Calculated properties

A randomly substituted solid solution of AlSb1−xAsx (x = 0.891) (F-43m, No. 216) was studied in HSE, where its calculated band gap including spin-orbit coupling equals 1.89 eV, its smallest direct gap among the calculated k-points equals 2.68 eV, its calculated Eg bowing factor equals 1.17 eV and its bowing parameter b (with SOC) equals 1.22 eV.

K substituting for Ba (K_Ba) in CaAl2Si2-type Cd2BaAs2 (in the growth regime where the defect forms most readily) was studied in r²SCAN+rVV10 with HSE06 band edges, where its defect formation energy at mid-gap equals -0.32 eV.

The Zn vacancy (V_Zn) in trigonal Zn2Sr2O2SeS (P3m1, No. 156) (Wyckoff 1c, x = 2/3, y = 1/3, z = 0.26, under growth conditions that most favour this defect) was studied in r²SCAN with HSE06 band edges, where its formation energy in the +4 charge state with the Fermi level at the valence band maximum equals 2.76 eV, its formation energy in the +3 charge state with the Fermi level at the valence band maximum equals 2.20 eV, its formation energy in the +2 charge state with the Fermi level at the valence band maximum equals 2.03 eV, its formation energy in the +1 charge state with the Fermi level at the valence band maximum equals 2.94 eV, its formation energy in the 0 charge state with the Fermi level at the valence band maximum equals 2.98 eV and its formation energy in the -1 charge state with the Fermi level at the valence band maximum equals 3.56 eV.

A random alloy of Ge0.75Ag0.25S (Pnma) was studied in r²SCAN+rVV10 (remark: The cell didn't keep the structure that is given, since its atoms moved up to 1.5 Å from their sites and it was strained by 4%, so its values are those of a distorted form), where its ΔH_mix equals 16.8 meV/atom, its alloy interaction parameter equals 0.179 eV per shared site, its density ρ equals 4.34 g/cm³ and its excess volume relative to Vegard's law equals 7.3 %.

The (001) surface of Rh2FeSn (I4/mmm) (ending in half a plane of FeSn over 2 Rh) was studied in r²SCAN, where its E_surf equals 2.02 J m⁻².

orthorhombic Zn2Na2Si2O7(100) surface (Ama2, No. 40) (top layer half a plane of Na, then O, from the bulk band edges) was studied in r²SCAN, where its electron affinity (EA) equals 1.94 eV.

Antisite As on the S sublattice (As_S) in cubic Na3AsS3 (P213, No. 198) was studied in r²SCAN with HSE06 band edges, where its photoluminescence linewidth at 300 K for recombination of a conduction-band electron with the defect in charge state 0 equals 0.44 eV.

monoclinic WIrTe4 (Cm, No. 8) was studied in HSE, where its calculated electronic band gap of a single layer equals 1.15 eV.

CdI2-type GeI2(0001) surface (top layer I, then Ge) was studied in r²SCAN+rVV10, where its cleavage energy per unit area equals 14.5 meV Å⁻² and its average surface stress (fxx + fyy)/2 (positive in tension) equals 0.0 N/m.

monoclinic VSnSr2O6(001) surface (P21/c, No. 14) (top layer 2 O, then SnV, from the bulk band edges) was studied in HSE, where its ionization energy equals 5.90 eV.

Within r²SCAN+rVV10, tetragonal ZnCd2Hg2Se5(100) surface (I-4m2, No. 119) (top layer ZnCd2Hg2Se5, then ZnCd2Hg2Se5) is found to have an E_surf of 0.40 J m⁻².

Within r²SCAN, Lu2Ru2O7 (Fd-3m) is found to have an E above hull of 0.0 meV/atom, a crystal binding energy relative to isolated atoms of 6.16 eV atom⁻¹ and a density ρ of 8.69 g/cm³.

Within r²SCAN+rVV10 with HSE06 band edges, Ga substituting for Ge (Ga_Ge) in δ-GeS2 (I41/acd, No. 142) (in the growth regime where the defect forms most readily) (remark: further charges may be stable) is found to have a defect formation energy at mid-gap of 0.38 eV.

Within HSE, rhombohedral In4Ba3O9(01-12) surface (R32, No. 155) (top layer half a plane of BaO, then O, from the bulk band edges) is found to have an ionization energy of 5.03 eV.

Cd on Y's site in cubic Y2O3 (Ia-3) (site 8a at 0 0 0, in the growth that favours it most) was studied in r²SCAN with HSE06 band edges, where its defect formation energy at mid-gap equals 0.29 eV.

Within r²SCAN with HSE06 band edges, an O self-interstitial (O_i) in orthorhombic Hf3O3N2 (Cmcm, No. 63) (remark: further charges may be stable) is found to have an unpaired-spin count for q = +1 of 1, an unpaired-spin count for q = 0 of 0.00 and an unpaired-spin count for q = -2 of 0.00.

An interstitial Li atom adjacent to As substituting for N (Li_i–As_N) in wurtzite GaN (P63mc, No. 186) was studied in HSE, where its ε(2+/+) − Ev equals 0.01 eV and its Ec − ε(2+/+) equals 3.18 eV.

Within r²SCAN+rVV10 with HSE06 band edges, the N vacancy (V_N) in monoclinic C11H13ClN2O2 (P21, No. 4) (2a site at x = 0.15, y = 0.18, z = 0.61, in equilibrium with the competing phases the host would decompose into) is found to have a defect formation energy at mid-gap of 2.67 eV.

An excess electron self-trapped as a small polaron in orthorhombic In2AuCuS4 (Fmm2, No. 42) was studied in r²SCAN (remark: no self-trapped carrier was found), where its self-trapping energy EST equals 0.00 eV.

Within r²SCAN+rVV10, rhombohedral TaSe2(01-111) surface (R-3m, No. 166) (top layer Se, then Se, Ta and Se) is found to have an E_surf of 0.36 J m⁻².

Within r²SCAN, the (111) surface of Ag3BiO4 (P-43n) (ending in half a plane of Bi over O and, on the other side, ending in half a plane of Bi over 3 O) is found to have a tensile surface stress averaged over both faces and all in-plane directions of 0.6 N/m.

Si substituting for B adjacent to C substituting for B (Si_B–C_B) in cubic BN (F-43m, No. 216) was studied in HSE, where its M_tot (q = +2) equals 0 Bohr magnetons and its M_tot (q = 0) equals 0 Bohr magnetons.

Zn substituting for Al adjacent to N substituting for O (Zn_Al–N_O) in alpha-Al2O3 was studied in PBE0 (remark: the host may rearrange around N_O–Zn_Al(+3)), where its complex binding energy for N_O³⁺ + Zn_Al⁰ ⇌ (N_O-Zn_Al)³⁺ (energy cost of separating the pair) equals 2.11 eV.

Si on Al's site in InAl2P3 (Cc) (site 4a at 0.0 0.42 1, in the growth that favours it most) was studied in r²SCAN with HSE06 band edges, where its formation energy in the +1 charge state with the Fermi level at the valence band maximum equals -1.15 eV and its formation energy in the 0 charge state with the Fermi level at the valence band maximum equals 1.13 eV.

A randomly substituted solid solution of (AgxCu1−x)2CdSiS4 (x = 0.875) (Pmn21, No. 31) was studied in r²SCAN, where its formation energy equals -0.58 eV atom⁻¹.

tetragonal Pt5Pd2Zr(001) surface (I4/mmm, No. 139) (top layer Pd, then Pd) was studied in r²SCAN, where its vacuum work function equals 5.04 eV.

C substituting for O (C_O) in rhombohedral UTm6O12 (R-3, No. 148) (18f lattice site located at 0.03, 0.2, 0.89) was studied in HSE (remark: 4f levels left out), where its ε(4+/3+) − Ev equals 2.04 eV, its Ec − ε(4+/3+) equals 1.68 eV, its ε(3+/+) − Ev equals 2.65 eV and its Ec − ε(3+/+) equals 1.07 eV.

Within r²SCAN, Y2Sc4Al3C3 (C2/c) is found to have an atomic volume of 18.3 Å^3/atom.

Within r²SCAN, monoclinic Ag3In2P3O12(010) surface (C2/c, No. 15) (top layer half a plane of Ag4O4, then 2 O, from the bulk band edges) is found to have an electron affinity (EA) of 4.91 eV.

S vacancy in Cu2Al2SeS3 (C2) (site 4c at 0.25 0.27 0.74) was studied in DD-RSH-CAM (remark: further charges may be stable), where its ε(2+/0) − Ev equals 0.95 eV, its Ec − ε(2+/0) equals 2.66 eV, its ε(0/-) − Ev equals 2.54 eV, its Ec − ε(0/-) equals 1.06 eV, its ε(-/2-) − Ev equals 3.53 eV and its Ec − ε(-/2-) equals 0.07 eV.

Within r²SCAN, orthorhombic TiIn2O5(100) surface (Pnma, No. 62) (top layer O, then In, O, O and InTi, from the bulk band edges) is found to have an electron affinity (EA) of 4.53 eV.

The (11-1) surface of K4Ti3S14 (C2/c) (ending in K over S, from the bulk band edges) was studied in HSE, where its ionization energy equals 4.92 eV.